According to PBE0-D3(BJ) on r2SCAN+rVV10 geometries, the reaction Si-Si + H2O → Si-OH + H-Si of one molecule with one Si-Si bond in Si$_{40}$C$_{44}$H$_{60}$ model of a-SiC:H at 42 at% H (at one 2.49 Å bond picked for a low product, with the attacked Si bonded to 1 H, 2 C and 1 Si, and the leaving Si to 3 C and 1 Si at angles of 98°, 107° and 135° to the bond) (remark: the glass is a bond-switching model) has a calculated Γ-point band gap of the cell before the molecule is introduced of 4.47 eV, a calculated zone-center band gap of the supercell with the intact molecule next to the reaction site of 4.46 eV, a calculated band gap E$_{g}$ at Γ for the transition structure of 4.19 eV and a calculated HOMO–LUMO gap of the product cell at Γ of 4.56 eV.
At the PBE0-D3(BJ) on r2SCAN+rVV10 geometries level, the reaction Hf-N + NH3 → Hf-NH2 + H-N of one molecule with one Hf-N bond in amorphous Hf2Si2O5N2 (at one 2.01 Å bond picked for a low transition state and for a low product, with the attacked Hf bonded to 4 O and 2 N, and the leaving N to 2 Si and 1 Hf at angles of 121° and 138° to the bond) (remark: a learned potential made the glass; the attacked bond doesn't fully break) shows a calculated HOMO–LUMO gap of the product cell at Γ of 5.31 eV.
At the PBE0-D3(BJ) on r2SCAN+rVV10 geometries level, the reaction Y-O + HF → Y-F + H-O of one molecule with one Y-O bond in Y$_{2}$O$_{3}$ in non-crystalline form (one typical site: 2.19 Å bond, attacked Y with 6 O neighbors, leaving O with 4 Y neighbors, angles to the bond 107°, 110° and 133°) (remark: a learned potential made the glass) shows a calculated Γ-point band gap of the cell before the molecule is introduced of 5.94 eV.
According to PBE0-D3(BJ) on r2SCAN+rVV10 geometries, the reaction Hf-O + HCl → Hf-Cl + H-O of one molecule with one Hf-O bond in amorphous HfO2 (at one 2.12 Å bond picked as typical, with the attacked Hf bonded to 6 O, and the leaving O to 4 Hf at angles of 89°, 102° and 137° to the bond) (remark: a learned potential made the glass; the molecule falls apart with no barrier) has a calculated HOMO–LUMO gap of the product cell at Γ of 5.94 eV.
According to PBE0-D3(BJ) on r2SCAN+rVV10 geometries, the reaction Si-N + HCl → Si-Cl + H-N of one molecule with one Si-N bond in Si$_{3}$N$_{4}$ in non-crystalline form (one typical bond, r = 1.68 Å, θ(Si–N–Si) = 126°/137° to it, nearest neighbors of attacked Si: 4 N, of leaving N: 3 Si) (remark: a learned potential made the glass) has a calculated Γ-point band gap of the cell before the molecule is introduced of 5.20 eV.
At the PBE0-D3(BJ) on r2SCAN+rVV10 geometries level, the reaction Si-O + H2 → Si-H + H-O of one molecule with one Si-O bond in HfSiO$_{4}$ in non-crystalline form (attack at Si with 4 O nearest neighbors, breaking a typical 1.65 Å bond to O, which has 1 Si and 2 Hf neighbors and bond angles of 95° and 127° with that bond) (remark: a learned potential made the glass; a higher saddle may lie on the way) shows a calculated band gap E$_{g}$ at Γ for the transition structure of 6.61 eV.
At the PBE0-D3(BJ) on r2SCAN+rVV10 geometries level, the reaction Si-O + H2O → Si-OH + H-O of one molecule with one Si-O bond in Zn$_{2}$SiO$_{4}$ in non-crystalline form (one site chosen for a low-lying TS, bond length 1.6 Å, attacked Si neighbors: 4 O, leaving O neighbors: 1 Si + 1 Zn, Si–O–Zn angle: 109°) (remark: a learned potential made the glass) shows a calculated Γ-point band gap of the cell before the molecule is introduced of 4.84 eV, a calculated zone-center band gap of the supercell with the intact molecule next to the reaction site of 4.91 eV and a calculated HOMO–LUMO gap of the product cell at Γ of 4.89 eV.
According to r2SCAN+rVV10, the reaction Ti-O + H2 → Ti-H + H-O of one molecule with one Ti-O bond in amorphous TiO2 (at one 1.92 Å bond picked as typical, with the attacked Ti bonded to 6 O, and the leaving O to 3 Ti at angles of 102° and 160° to the bond) (remark: a learned potential made the glass; reducing the cations instead may be far more favourable; the attacked bond doesn't fully break) has a calculated band gap E$_{g}$ at Γ for the transition structure of 2.39 eV and a calculated HOMO–LUMO gap of the product cell at Γ of 2.46 eV.